| Crystal | Symmetry | System | Method | Remark | Result |
|---|---|---|---|---|---|
| Mg4O8SiSn | F-43m | - | PET-OMAD-S (machine-learned potential) | without LO-TO splitting | top zone-centre optical mode 774 1/cm |
| Rb2Li2Cd2SeS3 | C2 | - | HSE06 | doubtful: it includes the strain energy of another functional's geometry | alloy formation enthalpy from the I-4m2 parent compounds RbLiCdS2 and RbLiCdSe2 2.484 meV per atom |
| Mg3BN3 (magnesium boron nitride) | P4/mmm | sheared by +1.2% between the [110] and [001] axes | PET-OMAD-S (machine-learned potential) | - | elastic strain energy 0.191 meV per atom; stress in shear 0.468 GPa |
| CrN (chromium nitride) | P6_3mc | - | PBEsol | - | calculated band gap 0.0 eV |
| FN2Sr2 | C2/c | - | PET-MAD-S 1.6 (machine-learned potential) | - | shear modulus (VRH average) 27.20 GPa; VRH-averaged elastic modulus E 69.58 GPa; VRH Poisson's ratio 0.279; polycrystalline longitudinal sound velocity 4.647 km/s; transverse wave speed cT in a polycrystalline solid 2.574 km/s; elastic Debye temperature θD 325.9 K |
| intermetallic Ni2CuAl | P4/mmm | - | HSE06 | - | electronic DOS in a window of about ±0.2 eV centered on the Fermi energy 0.174 states/eV per atom; ⟨vF⟩ 6.374 10⁵ m/s |
| Rb2PtS2 | Immm | - | LDA | - | ΔHf -1.1 eV/atom |
| Ag2F6Te | P-31m | - | r2SCAN | doubtful: it relaxed to a cell whose proportions differ from the given one's by over 8%; without LO-TO splitting | top zone-centre optical mode 493 1/cm |
| copper tin silicide Cu5SnSi | P4/mmm | - | r2SCAN+SOC | - | calculated band gap 0.0 eV |
| lanthanum palladium phosphide LaPdP | P-6m2 | - | r2SCAN | - | ρλ figure of merit for basal-plane transport 45.87 10⁻¹⁶ Ω m²; ρ0 × λ (∥ c) 42.09 10⁻¹⁶ Ω m² |
| Mg5CdS6 | C2/m | - | GW (G0W0@r2SCAN) | - | calculated minimum vertical band gap 3.535 eV |
| intermetallic Pd2Ni4ZnCd5 | I4/mmm | under an applied pressure of 6 GPa | r2SCAN | - | a-axis lattice constant 4.138 angstrom; cell length c 20.07 angstrom; calculated density 10.39 g/cc; nearest-neighbor distance averaged over all atoms 2.622 angstrom; minimum first-shell distance around Cd 2.540 angstrom; longest Cd bond length in the first coordination shell 3.163 angstrom |
| CHf2Se | P6_3/mmc | - | LDA | - | electronic DOS in a window of about ±0.2 eV centered on the Fermi energy 0.183 states/eV per atom |
| BeCu2GeSe4 | I-42m | - | PET-OMat-S (machine-learned potential) | - | ΔHf -0.4 eV/atom |
| InGaAl2P4 | Amm2 | +1% biaxial strain in the (001) plane, other dimensions held | r2SCAN | - | nearest-neighbor distance averaged over all atoms 2.400 angstrom; minimum first-shell distance around Al 2.358 angstrom; longest Al bond length in the first coordination shell 2.430 angstrom |
| Al2As2GaP | I-4m2 | +3.6% biaxial strain parallel to (001) | PBEsol | - | lattice strain Δd/d0 of the (001) planes -3.747 % |